- OH-terminated amorphous SiO2 (4.1 OH nm⁻²), reaction O-H* + Hf(MeCp)2Me(OMe) → O-Hf(MeCp)2(OMe)* + CH4 (Hf(MeCp)2Me(OMe) = methoxo(methyl)bis(methylcyclopentadienyl)hafnium) at a full inhibitor layer of bis(dimethylamino)dimethylsilane (bound by SiMe2(NMe2)2 + H* → SiC4H12N* + C2H7N; 2.1 per nm²), A = 1.45 nm², P = 10 Pa: transition-state theory on r2SCAN+rVV10 (remark: not checked against measurements; one patch of a glass that a learned potential made; the slab has a lower form; with estimated vibrations) Arrhenius activation energy referenced to the adsorbed state at 250 °C 1.47 eV, log10 of the forward prefactor in s⁻¹ at 250 °C, with the adsorbed state as the initial state 12.8, log10 of the forward rate constant from the adsorbed state (s⁻¹) at 250 °C -1.4, log10(k_rev/s⁻¹) at 250 °C 6.0, log10 of the reaction probability at 250 °C -12.5
- clean W(110), reaction MoO2Cl2 → MoOCl2* + O* at a full inhibitor layer of acetylacetone (enol) (bound by Hacac → C5H7O2* + ½ H2; 2.7 per nm²), A = 1.48 nm², P = 10 Pa: transition-state theory on rev-vdW-DF2//r2SCAN+rVV10 (remark: not checked against measurements; from a constrained structure, not a true saddle; the rate leaves out the wait in a deeper state, so may be far too fast; the top may be a constrained point on the way into the layer; with estimated vibrations) Arrhenius activation energy referenced to the adsorbed state at 400 °C 0.55 eV, log10 of the forward rate constant from the adsorbed state (s⁻¹) at 400 °C 8.0, log10(k_rev/s⁻¹) at 400 °C -5.0, log10 of the reaction probability at 400 °C -5.6